1. Au-Ag compound Au3Ag4 (space group C2/m), (001) surface plane, thickness t = 12.5 Å: r2SCAN-L (remark: doubtful: it includes the strain energy of another functional's geometry) surface energy σ 0.8 J/m^2
2. BaMgZnGa2 (space group I-4m2): GGA-PBEsol bulk modulus B 47 GPa